Simulation summary

Compound & Symmetry & Functional & Reflectance at 450 nm [%] & Reflectance at 550 nm [%] & Reflectance at 633 nm [%] & Reflectance at 650 nm [%] \\
\hline
IrLuGe & No. 62 & r2SCAN & 43 & 42 & 43 & 44 \\
ScHf2Al2 & P4/mbm & r2SCAN & 40 & 43 & 49 & 49 \\
CuRhSrSi2 & No. 119 & r2SCAN & 33 & 34 & 57 & 61 \\
Zn6Cu6La & No. 71 & r2SCAN & 61 & 67 & 71 & 71 \\
LiGe & No. 141 & r2SCAN & 58 & 55 & 56 & 56 \\
Cu3SrSb2 & No. 12 & r2SCAN & 45 & 45 & 44 & 43 \\
Al3Pd2La & No. 63 & r2SCAN & 48 & 55 & 54 & 53 \\
Mg4ZnGa5 & P4/mmm & r2SCAN & 73 & 74 & 90 & 91 \\
GaPtScGe & No. 38 & r2SCAN & 51 & 53 & 55 & 56 \\
TaHf3Sc3N8 & No. 166 & r2SCAN & 24 & 11 & 3 & 4 \\
HfTi2C3 & Immm & r2SCAN & 44 & 45 & 46 & 47 \\
Sc4BiAs2 & Cmcm & r2SCAN & 41 & 43 & 40 & 39 \\
Ca2PdAuAs2 & P-6m2 & r2SCAN & 39 & 41 & 37 & 36 \\
SnNi2Ti2 & No. 136 & r2SCAN & 55 & 58 & 59 & 61 \\
GaCuY2 & No. 225 & r2SCAN & 48 & 46 & 51 & 51 \\
NiMo5Ti6 & No. 65 & r2SCAN & 55 & 54 & 59 & 61 \\
Mg3Zr12Ti & P4/mmm & r2SCAN & 54 & 56 & 60 & 61 \\
InPd5Ca6 & No. 71 & r2SCAN & 51 & 67 & 72 & 73 \\
ErFe2Ge2 & I4/mmm & r2SCAN & 41 & 47 & 52 & 53 \\
Ga3AuPt2Mg3 & No. 189 & r2SCAN & 67 & 77 & 75 & 75 \\
ZnNi9Ta2 & No. 123 & r2SCAN & 62 & 63 & 60 & 61 \\
MgRhPtGa & F-43m & r2SCAN & 38 & 48 & 53 & 53 \\
Au6CuMg & No. 123 & r2SCAN & 48 & 54 & 84 & 86 \\
Pd6Al & R-3m & r2SCAN & 55 & 61 & 64 & 65 \\